Sc3SnO [P4/mbm, no. 127] was studied in PBEsol, where its volume equals 17.0 Å³/atom. Within HSE06, Zn2GaNO2 [Cmc21, no. 36] is found to have a volume of 11.8 Å³/atom. Ga2BiSb [P-4m2] was studied in PET-MAD-S 1.6 (machine-learned potential), where its volume equals 30.5 Å³/atom. ordered KIn0.5Ga0.5Te2 [I-4, no. 82] was studied in HSE06, where its volume equals 39.2 Å³/atom.